| Crystal | Space group | Case | Method | Ionization potential [eV] |
|---|---|---|---|---|
| monoclinic Ga3 In1 S2 Se2 | Pm | two-dimensional (2D) nanosheet, 2L | PBE+D3(BJ) | 5.70 |